Within r2SCAN+SOC, the Zn_In defect in SnInTi4C2 (P-6m2) (1 in 4) is found to have a density of states N(E) averaged over approximately E_F ± 0.4 eV of 0.391 states/eV per atom. Within r2SCAN meta-GGA, the Ge_Al defect (next to 8 Al and 4 V) in Al6VTa (P4/mmm) (4.17% Ge) is found to have a density of states N(E) averaged over approximately E_F ± 0.4 eV of 0.235 states/eV per atom. Within WC, the Y_Sn^× defect (8-fold site) in Sn3Y4La2O2 (I4/mmm) (33-atom cell) (remark: doubtful: the average over energy may be far from the value at the Fermi level itself, and can even change the other way) is found to have a density of states N(E) averaged over approximately E_F ± 0.4 eV of 0.767 states/eV per atom. Within DFT (PBEsol), neutral antisite vanadium on the Pd sublattice in PdPt6V (P4/mmm) (32-atom cell) is found to have a density of states N(E) averaged over approximately E_F ± 0.4 eV of 1.053 states/eV per atom and a spin polarisation in the vicinity of the Fermi level of 1.97 %. The Va_Li^× defect in RuCa2LiO6 (P21/c) (40-atom cell) was studied in DFT (PBEsol), where its density of states N(E) averaged over approximately E_F ± 0.4 eV equals 0.481 states/eV per atom, its spin polarisation in the vicinity of the Fermi level equals 22.57 %, its net spin magnetization integrated over the cell equals 2.361 Bohr magnetons and its maximum site-projected spin moment equals 0.308 Bohr magnetons. Zr substituting for Y in Y2PtCu4Ga3 (P-4m2) (1 in 8) was studied in DFT (PBEsol), where its density of states N(E) averaged over approximately E_F ± 0.4 eV equals 0.537 states/eV per atom. Within rev-vdW-DF2, HfPt4Se9Te (P3m1) is found to have a density of states N(E) averaged over approximately E_F ± 0.4 eV of 0.246 states/eV per atom. Within HSE06 hybrid DFT, Zn2Rh4Sc2B (I4/mmm) is found to have a density of states N(E) averaged over approximately E_F ± 0.4 eV of 0.293 states/eV per atom. Ti5Hf2N7 (R-3m) was studied in r2SCAN+rVV10, where its density of states N(E) averaged over approximately E_F ± 0.4 eV equals 0.383 states/eV per atom. The Ti_Sr^× defect (site 2 of 2) in Ti2NbSr3O9 (P-3m1) (30-atom cell) was studied in r2SCAN+D3(BJ)-ATM, where its density of states N(E) averaged over approximately E_F ± 0.4 eV equals 0.239 states/eV per atom. B7N5P2 (R3m) was studied in MS-PBEl, where its density of states N(E) averaged over approximately E_F ± 0.4 eV equals 0.051 states/eV per atom. Within r2SCAN meta-GGA, the Hg_Zn defect (next to 12 Zn) in Zn7V (Fm-3m) (1 in 28) (remark: doubtful) is found to have a density of states N(E) averaged over approximately E_F ± 0.4 eV of 0.339 states/eV per atom, a spin polarisation in the vicinity of the Fermi level of -26.61 %, a net spin magnetization integrated over the cell of 4.182 Bohr magnetons and a maximum site-projected spin moment of 2.173 Bohr magnetons.